Simulation summary

Task: estimate the GGA-PBE result for the calcium thorium nitride CaTh₂N₃ [P-3m1].
Answer: crystallographic density Dx 8.86 g/cm3, energy of cohesion 6.48 eV per atom and DOS at the Fermi level 0.28 per eV per atom

Task: estimate the r²SCAN+rVV10 result for CaGaSiH [P3m1].
Answer: crystallographic density Dx 3.43 g/cm3, decomposition energy ΔEd (compound minus competing phases) 14 meV/atom and energy of cohesion 3.58 eV per atom

Q: What does r²SCAN give for the cesium copper selenide Cs₂Cu₇Se₆ [C222]?
A: The crystallographic density Dx is 5.84 g/cm3, the energy of cohesion is 3.38 eV per atom and the DOS at the Fermi level is 0.276 per eV per atom.

Q: What does r²SCAN give for K2Na5O2Cl3 [I4/mmm]?
A: The crystallographic density Dx is 2.19 g/cm3, the decomposition energy ΔEd (compound minus competing phases) is 33 meV/atom and the energy of cohesion is 3.13 eV per atom.

Q: What does LDA give for the niobium copper phosphide NbCu₂P₂ [P-3m1]?
A: The crystallographic density Dx is 6.75 g/cm3 and the DOS at the Fermi level is 0.57 per eV per atom.

Q: What does r²SCAN+rVV10 give for intermetallic BaPd₂ [P6/mmm] (spin polarisation off)?
A: The crystallographic density Dx is 7.63 g/cm3, the energy of cohesion is 4.17 eV per atom and the DOS at the Fermi level is 0.179 per eV per atom.

Task: estimate the r²SCAN result for molybdenum borocarbide [Cmcm].
Answer: crystallographic density Dx 8.62 g/cm3, decomposition energy ΔEd (compound minus competing phases) 62 meV/atom, energy of cohesion 6.53 eV per atom and DOS at the Fermi level 0.36 per eV per atom
Experimentally, it has a density of 8.74 g/cm³ (from unit cell).

Task: estimate the r²SCAN result for Sr2MnFeO6 [Fm-3m].
Answer: crystallographic density Dx 5.68 g/cm3, decomposition energy ΔEd (compound minus competing phases) 34 meV/atom, energy of cohesion 5.27 eV per atom and DOS at the Fermi level 0.10 per eV per atom

Q: What does r²SCAN+D4 give for niobium dioxide bromide [P4mm]?
A: The crystallographic density Dx is 4.02 g/cm3 and the decomposition energy ΔEd (compound minus competing phases) is 41 meV/atom.

Q: What does r²SCAN give for tungstic oxide [P31m]?
A: The crystallographic density Dx is 6.36 g/cm3, the decomposition energy ΔEd (compound minus competing phases) is 13 meV/atom and the energy of cohesion is 6.42 eV per atom.
Measurements on WO3 (P21/c) find a cohesive energy of 2439.8 kJ/mol (standard enthalpy of atomisation at 298 K). Measurements on WO3 (monoclinic, P21/c) find a density of 7.2 g/cm³.

Q: What does r²SCAN give for intermetallic Pt₂CuAl [Fm-3m]?
A: The crystallographic density Dx is 14.50 g/cm3, the decomposition energy ΔEd (compound minus competing phases) is 52 meV/atom, the energy of cohesion is 5.42 eV per atom and the DOS at the Fermi level is 0.45 per eV per atom.

Q: What does r²SCAN give for Tb₂HfN₂S₂ [P2/m]?
A: The crystallographic density Dx is 7.59 g/cm3 and the decomposition energy ΔEd (compound minus competing phases) is 42 meV/atom.

Task: estimate the r²SCAN result for the nickel gallium germanide Ni₂Ga₂Ge [P-3m1].
Answer: crystallographic density Dx 8.00 g/cm3, decomposition energy ΔEd (compound minus competing phases) 52 meV/atom, energy of cohesion 4.06 eV per atom and DOS at the Fermi level 0.28 per eV per atom

Task: estimate the r²SCAN result for YCoSi2 [Cmcm].
Answer: crystallographic density Dx 5.26 g/cm3, decomposition energy ΔEd (compound minus competing phases) -6 meV/atom, energy of cohesion 5.29 eV per atom and DOS at the Fermi level 0.44 per eV per atom

Q: What does r²SCAN give for the lanthanum thorium germanide La₂ThGe₂ [P4/mbm]?
A: The crystallographic density Dx is 7.59 g/cm3, the decomposition energy ΔEd (compound minus competing phases) is 57 meV/atom, the energy of cohesion is 5.13 eV per atom and the DOS at the Fermi level is 0.37 per eV per atom.

Task: estimate the GGA-PBEsol result for Sc₂O₂Se [P-3m1].
Answer: crystallographic density Dx 4.76 g/cm3